hexagonal Rb₄CuPBr₃ [P6̄m2] by RPBE → DOS near EF (about ±0.2 eV) 0.261 states/eV per atom, highest spin moment of any atom 0.001 Bohr magnetons
RuIrGeSi [P4mm], +0.5% biaxial strain in the (001) plane by r2SCAN → DOS near EF (about ±0.2 eV) 0.445 states/eV per atom, average band velocity magnitude at EF 5.206 10⁵ m/s, E(ε) − E(0) 0.976 meV/atom, avg. in-plane stress (+ = tension) 1.882 GPa
Zr2TiWSi4 [Pmm2] by optB88-vdW → DOS near EF (about ±0.2 eV) 0.447 states/eV per atom
tetragonal PbHgSeTe [P4/mmm], at 4 GPa by PBE → DOS near EF (about ±0.2 eV) 0.236 states/eV per atom, average band velocity magnitude at EF 7.505 10⁵ m/s
rhombohedral Sc₂TaNbSe₆ [R3], at 2 GPa by LDA → DOS near EF (about ±0.2 eV) 0.489 states/eV per atom
PtSTe [R3m] by PBE+D3(BJ) (remark: doubtful) → DOS near EF (about ±0.2 eV) 0.598 states/eV per atom
CuPt-ordered In₂SbAs, +2.4% biaxial strain in the (0001) plane, other dimensions held by PBE (remark: doubtful) → DOS near EF (about ±0.2 eV) 0.040 states/eV per atom
tetragonal CdTi₄P₄S [I4/mmm], at 16 GPa by TPSS → DOS near EF (about ±0.2 eV) 0.546 states/eV per atom
rhombohedral MgRuP₂ [R3m] by r2SCAN → DOS near EF (about ±0.2 eV) 0.791 states/eV per atom, average band velocity magnitude at EF 3.621 10⁵ m/s
1T-PtSe₂, -2% biaxial strain in the (0001) plane by rev-vdW-DF2 → DOS near EF (about ±0.2 eV) 0.189 states/eV per atom, average band velocity magnitude at EF 3.698 10⁵ m/s, E(ε) − E(0) 9.004 meV/atom, avg. in-plane stress (+ = tension) -3.328 GPa
L12 MnPt₃ [Pm3̄m] by LDA → DOS near EF (about ±0.2 eV) 0.885 states/eV per atom, average band velocity magnitude at EF 3.652 10⁵ m/s, spin polarisation in the vicinity of the Fermi level 35.40 %, highest spin moment of any atom 3.483 Bohr magnetons [observed: ordered moment = 3.6 μB (for Mn)]
gamma-Cu₃Sn [Fm3̄m] by LDA → DOS near EF (about ±0.2 eV) 0.202 states/eV per atom, average band velocity magnitude at EF 12.80 10⁵ m/s
α-Sn [Fd-3m] by LDA → DOS near EF (about ±0.2 eV) 0.088 states/eV per atom
orthorhombic Ni₆In₂BiSb [Pmm2] by WC → DOS near EF (about ±0.2 eV) 0.592 states/eV per atom
cubic Al₃Pt [Pm3̄m] by LDA → DOS near EF (about ±0.2 eV) 0.432 states/eV per atom, average band velocity magnitude at EF 6.814 10⁵ m/s
rhombohedral FeCo [R3̄m], on the lattice of IrCo by PBEsol → DOS near EF (about ±0.2 eV) 1.196 states/eV per atom, average band velocity magnitude at EF 2.699 10⁵ m/s, spin polarisation in the vicinity of the Fermi level -72.93 %, highest spin moment of any atom 2.675 Bohr magnetons, direction-averaged ωp 5.985 eV, in-plane Drude plasma frequency 6.088 eV [observed: unstrained FeCo (CuZn type, Pm-3m): ordered moment = 3 μB (for Fe, ordered state)]
CoRu3Si4 [Pm] by optB88-vdW → DOS near EF (about ±0.2 eV) 0.634 states/eV per atom, spin polarisation in the vicinity of the Fermi level 0.61 %, highest spin moment of any atom 0.380 Bohr magnetons
tetragonal NiAg₃ [P4/mmm], -0.5% uniaxial strain along [110] by WC (remark: doubtful) → DOS near EF (about ±0.2 eV) 0.556 states/eV per atom
rock-salt ZrC [Fm3̄m] by PBE → DOS near EF (about ±0.2 eV) 0.154 states/eV per atom, average band velocity magnitude at EF 5.636 10⁵ m/s
hexagonal HfRhGe [P6̄2m], at 4 GPa by PBEsol → DOS near EF (about ±0.2 eV) 0.634 states/eV per atom
orthorhombic Pt₂GeSi [Pmc2₁], +1.5% shear strain between [100] and [001] by PBE → DOS near EF (about ±0.2 eV) 0.247 states/eV per atom, E(ε) − E(0) 0.551 meV/atom, shear stress 0.742 GPa
hexagonal Co₃Pd [P6̄m2], on the lattice of Co3Cu by PBE → DOS near EF (about ±0.2 eV) 0.950 states/eV per atom, average band velocity magnitude at EF 3.174 10⁵ m/s, spin polarisation in the vicinity of the Fermi level -64.64 %, highest spin moment of any atom 1.691 Bohr magnetons, direction-averaged ωp 6.170 eV, in-plane Drude plasma frequency 6.558 eV
cubic LaFeSe₃ [Pm3̄m], on the lattice of LaFeS3 by SCAN → DOS near EF (about ±0.2 eV) 0.785 states/eV per atom, spin polarisation in the vicinity of the Fermi level -69.05 %, highest spin moment of any atom 2.525 Bohr magnetons
orthorhombic LuGaGe [Imma] by revPBE+D3(BJ) → DOS near EF (about ±0.2 eV) 0.399 states/eV per atom